| crystal | space group | functional | result |
|---|---|---|---|
| BaIrSiO₆ | No. 149 | HSE03 | maximum spin magnetic moment on a single atom 1.353 Bohr magnetons |
| Ti₃TaCN₃ | No. 123 | DFT-PBEsol | B0 311 GPa |